hexagonal ScSeH (#187) | HSE | lowest zone-center optical phonon frequency (negative if imaginary): 233.6 1/cm
Zr4RuAlC2 (P-6m2) | PET-OMat-S (machine-learned potential) | Voigt–Reuss–Hill shear modulus: 64.81 GPa | isotropic Young's modulus in the Voigt–Reuss–Hill (VRH) scheme: 167.7 GPa | single-crystal elastic constant C11: 233.7 GPa | single-crystal elastic constant C12: 92.63 GPa | single-crystal elastic constant C13: 76.23 GPa | single-crystal elastic constant C33: 261.7 GPa
ZnCdAl4O8 (C2/m) | r²SCAN | CBM effective mass: 0.33 mₑ
monoclinic HfZnGa2 (#12) | WC | density of states N(E) averaged over approximately E_F ± 0.4 eV: 0.279 states/eV per atom